DFT results

RPBE predicts that oxygen vacancy (V_O) in the vicinity of the SiO2/GaN(1-100) interface (0.7 Å into the amorphous SiO2 from interface 1, total charge 0, reaction: the O vacancy + H2 → 2 H on its cations) (remark: one path at one site in one model; an end point may not be fully relaxed; the path dips below its end; the end differs between HSE06 and r2SCAN; not checked against measurements) has a total-energy change from initial to final state of 1.10 eV.
LC-ωPBE gives silicon dangling bond with two Si neighbors and one O neighbor, near the interface between Si(001) and Al2O3 (0.6 Å into the Si from interface 2, the lower (001) face of Si against Al2O3, total charge 0, reaction: Si• + HF → Si-F + H) (remark: one path at one site in one model; the released atom ends up bonded, not free; an end point may not be fully relaxed; the path dips below its start; not checked against measurements) a total-energy change from initial to final state of -0.66 eV.
HISS gives germanium dangling bond with two Ge neighbors and one O neighbor, near the interface between Ge(001) and HfO2 (0.4 Å into the Ge from interface 2, the lower (001) face of Ge against HfO2, total charge 0, reaction: Ge• + H2O → Ge-OH + H) (remark: one path at one site in one model; the start was held apart, and is no minimum; the released atom ends up bonded, not free; may include a change elsewhere in the stack; the path dips below its start; not checked against measurements) a total-energy change from initial to final state of 0.42 eV.
r2SCAN meta-GGA gives a Ge DB (Si3≡Ge•) near the relaxed-Si0.75Ge0.25(001)/SiO2 interface (0.5 Å into the Si0.75Ge0.25 from interface 2, total charge 0, reaction: Ge-H → bare Ge + H in a nearby bond) (remark: one path at one site in one model; the products have a lower arrangement; the same calculation in HSE06 missed its lab check) a total-energy change from initial to final state of 1.95 eV.
RPBE predicts that a regular Al-O bond near the interface of Al2O3 on In0.5Ga0.5As(110) (1.8 Å into the amorphous Al2O3 from interface 1, the upper (110) face of In0.5Ga0.5As against Al2O3, total charge 0, reaction: Al-O + H2 → Al-H + H-O) (remark: one path at one site in one model; may include a change elsewhere in the stack; not checked against measurements) has a total-energy change from initial to final state of 0.95 eV.
r2SCAN+rVV10 gives an O vacancy near the interface of nitrided SiO2 on the polar faces of 4H-SiC (2.3 Å into the amorphous SiO2 from interface 1, the Si face, (0001), of 4H-SiC against nitrided SiO2, total charge 0, reaction: among the atoms of Si-Si + HF, a step that breaks Si-Si and F-H and forms Si-H, Si-H and Si-F) (remark: one path at one site in one model; not checked against measurements) a total-energy change from initial to final state of 0.18 eV.